Computed values

Q: What does DFT-r2SCAN give for substitutional F on the O site in amorphous Ga-Zn-O (Ga:Zn = 1:1) (q = +1, F bonded as fluoride to Ga at 2.01 Å, Ga at 2.01 Å and Zn at 2.37 Å) (remark: a learned potential made the glass; a lower form exists)?
A: The q_Bader of that F is -0.81 e.